We ran optB88-vdW//r2SCAN+rVV10 on the reaction Mo(CO)6 → Mo(CO)5* + CO* at a full inhibitor layer of pyrrole (bound by pyrrole → C4H4N* + ½ H2; 4.7 per nm²) on bare W(110) (1.48 nm² cell) (remark: not checked against measurements; an unconfirmed saddle; the inhibitors move aside, over an unknown barrier) and found that its ETS relative to the separated reactants is 0.93 eV, its activation energy Ea referenced to the adsorbed state is 1.73 eV and its TS energy on the inhibited surface relative to that on the uninhibited surface, each at its best site is 5.44 eV.
When the reaction RuO4 → RuO3* + O* at a full inhibitor layer of pivalic acid (bound by tBuCOOH → C5H9O2* + ½ H2; 3.8 per nm²), less one molecule per cell, on bare Ru(0001) surface (1.57 nm² supercell) is calculated with r2SCAN+rVV10 (remark: not checked against measurements; an unconfirmed saddle; other bonds change too), the ETS relative to the separated reactants is -5.43 eV and the TS energy on the inhibited surface relative to that on the uninhibited surface, each at its best site is -0.17 eV.
We ran ωB97M-V//r2SCAN+rVV10 on the reaction [C2H3O2]* + Mo(MeCp)(CO)2(NO) → [C2H3O2]Mo(MeCp)(CO)(NO)* + CO (Mo(MeCp)(CO)2(NO) = dicarbonyl(methylcyclopentadienyl)(nitrosyl)molybdenum) at a full inhibitor layer of acetic acid (bound by AcOH + NH2* → C2H3O2* + NH3; 4.3 per nm²) on amorphous Si3N4 with 4.3 NH2 and 4.3 NH per nm² (1.16 nm² cell) (remark: not checked against measurements; an unconfirmed saddle; its edge-sharing tetrahedra may be unusually reactive; one patch of a glass that a learned potential made; the slab has a lower form) and found that its ETS relative to the separated reactants is 1.01 eV and its activation energy Ea referenced to the adsorbed state is 2.02 eV.
When the reaction Ru(tmm)(CO)3 → Ru(tmm)(CO)2* + CO (Ru(tmm)(CO)3 = tricarbonyl(trimethylenemethane)ruthenium) at a full inhibitor layer of trimethoxy(propyl)silane (bound by Si(nPr)(OMe)3 + H* → SiC5H13O2* + CH4O; 1.6 per nm²), less one molecule per cell, on amorphous Ta₂O₅ with 4.7 OH/nm² (1.27 nm² supercell) is calculated with r2SCAN+rVV10 (remark: not checked against measurements; an unconfirmed saddle; one patch of a glass that a learned potential made; the slab has a lower form), the ETS relative to the separated reactants is 0.92 eV, the activation energy Ea referenced to the adsorbed state is 1.63 eV and the TS energy on the inhibited surface relative to that on the uninhibited surface, each at its best site is 0.23 eV.
We ran r2SCAN+rVV10 on the reaction [C6H4N3]* + MoO2Cl2 → Cl* + [C6H4N3]MoO2Cl at a full inhibitor layer of benzotriazole (bound by benzotriazole + OH* → C6H4N3* + H2O; 3.6 per nm²) on amorphous Al₂O₃ with 7.2 OH/nm² (1.11 nm² supercell) (remark: not checked against measurements; from a constrained structure, not a true saddle; one patch of a glass that a learned potential made; the slab has a lower form; the top may be a constrained point on the way into the layer) and found that its ETS relative to the separated reactants is 1.50 eV and its activation energy Ea referenced to the adsorbed state is 2.00 eV.
When the reaction [C5H14NSi]* + Hf(NMe2)4 → NMe2* + [C5H14NSi]Hf(NMe2)3* (Hf(NMe2)4 = tetrakis(dimethylamido)hafnium) at a full inhibitor layer of (dimethylamino)trimethylsilane (bound by SiMe3(NMe2) → SiC5H14N* + ½ H2; 2.0 per nm²), less one molecule per cell, on bare Co(0001) (1.47 nm² cell) is calculated with rev-vdW-DF2//r2SCAN+rVV10 (remark: not checked against measurements; a structure isn't fully relaxed; from a constrained structure, not a true saddle), the ETS relative to the separated reactants is 1.03 eV and the activation energy Ea referenced to the adsorbed state is 2.05 eV.
We ran HSE06-D3(BJ)//r2SCAN+rVV10 on the reaction MoOF4 → MoOF3* + F* at a full inhibitor layer of (dimethylamino)trimethylsilane (bound by SiMe3(NMe2) + H* → SiC3H9* + C2H7N; 2.8 per nm²) on amorphous SiO₂ with 4.1 OH/nm² (1.45 nm² supercell) (remark: not checked against measurements; an unconfirmed saddle; one patch of a glass that a learned potential made; the slab has a lower form) and found that its ETS relative to the separated reactants is 0.61 eV, its activation energy Ea referenced to the adsorbed state is 1.15 eV and its TS energy on the inhibited surface relative to that on the uninhibited surface, each at its best site is 0.77 eV.
We ran rev-vdW-DF2//r2SCAN+rVV10 on the reaction [C4H9S]* + AlEt3 → Et* + [C4H9S]AlEt2 (AlEt3 = triethylaluminium) at a full inhibitor layer of butanethiol (bound by BuSH → C4H9S* + ½ H2; 5.9 per nm²), less one molecule per cell, on bare Mo(110) surface (1.54 nm² supercell) (remark: not checked against measurements; a higher saddle may lie on the way; from a constrained structure, not a true saddle; the top may be a constrained point on the way into the layer) and found that its ETS relative to the separated reactants is 1.69 eV.
We ran rev-vdW-DF2//r2SCAN+rVV10 on the reaction Ru(tmm)(CO)3 → Ru(tmm)(CO)2* + CO (Ru(tmm)(CO)3 = tricarbonyl(trimethylenemethane)ruthenium) at a full inhibitor layer of 3-hexyne (bound by hexyne + H* → C6H11*; 2.5 per nm²) on amorphous HfO₂ with 6.7 OH/nm² (1.19 nm² supercell) (remark: not checked against measurements; a higher saddle may lie on the way; from a constrained structure, not a true saddle; one patch of a glass that a learned potential made) and found that its ETS relative to the separated reactants is 3.11 eV, its activation energy Ea referenced to the adsorbed state is 3.67 eV and its TS energy on the inhibited surface relative to that on the uninhibited surface, each at its best site is 2.22 eV.
We ran r2SCAN+rVV10 on the reaction Zr(NMe2)4 → Zr(NMe2)3* + NMe2* (Zr(NMe2)4 = tetrakis(dimethylamido)zirconium) at a full inhibitor layer of (dimethylamino)trimethylsilane (bound by SiMe3(NMe2) + H* → SiC3H9* + C2H7N; 3.0 per nm²) on hydroxylated m-ZrO₂(-111), bridging OH coverage 4.5 nm⁻² (1.33 nm² supercell) (remark: not checked against measurements; a higher saddle may lie on the way; from a constrained structure, not a true saddle) and found that its ETS relative to the separated reactants is 2.67 eV, its activation energy Ea referenced to the adsorbed state is 3.38 eV and its TS energy on the inhibited surface relative to that on the uninhibited surface, each at its best site is 4.31 eV.
We ran rev-vdW-DF2//r2SCAN+rVV10 on the reaction iPrOH → C3H7O* + H* (by C-H scission, on the surface's metal atoms; iPrOH = isopropanol) on clean (100) surface of TiN (1.16 nm² supercell) (remark: r2SCAN+rVV10 missed its lab check on barriers) and found that its ETS relative to the separated reactants is 1.01 eV.
When the reaction [C4H9S]* + Ru(EtCp)2 → EtCp* + [C4H9S]Ru(EtCp) (Ru(EtCp)2 = bis(ethylcyclopentadienyl)ruthenium) at a full inhibitor layer of butanethiol (bound by BuSH → C4H9S* + ½ H2; 6.1 per nm²), less one molecule per cell, on bare Cu(111) surface (1.48 nm² supercell) is calculated with r2SCAN+rVV10 (remark: not checked against measurements; a higher saddle may lie on the way; an inhibitor lifts off the surface, over an unknown barrier; an unconfirmed saddle; includes a rearrangement of the surface; the top may be a constrained point on the way into the layer), the ETS relative to the separated reactants is 2.20 eV and the activation energy Ea referenced to the adsorbed state is 2.97 eV.
We ran r2SCAN+rVV10 on the reaction Si-H* + MoOCl4 → Si-Cl* + MoHOCl3 on 4H-SiC(0001) slab with every top-layer silicon atom terminated by one hydrogen atom (0.98 nm² supercell) (remark: this method missed its lab check on barriers; on the hexagonally stacked one of this polytype's two terraces) and found that its ETS relative to the separated reactants is 1.49 eV.
We ran HSE06-D3(BJ)//r2SCAN+rVV10 on the reaction Si-H* + Ru(EtCp)2 → Si-Ru(EtCp)* + EtCpH (Ru(EtCp)2 = bis(ethylcyclopentadienyl)ruthenium) at a full inhibitor layer of (dimethylamino)trimethylsilane (bound by SiMe3(NMe2) + H* → SiC3H9* + C2H7N; 3.4 per nm²) on OH/H-terminated Si(100)-(2×1) (one of each per dimer, all OH on the same side of the dimer row) (1.18 nm² supercell) (remark: not checked against measurements; from a constrained structure, not a true saddle) and found that its ETS relative to the separated reactants is 7.08 eV.
We ran rev-vdW-DF2//r2SCAN+rVV10 on the reaction MoOF4 → MoOF3* + F* on disordered RuO2 layer on Ru(0001), with 3.8 OH per nm² (a model of ruthenium's native oxide) (1.57 nm² cell) (remark: r2SCAN+rVV10 missed its lab check on barriers; a structure isn't fully relaxed; its electronic state is in doubt; one patch of a glass that a learned potential made) and found that its ETS relative to the separated reactants is -0.71 eV.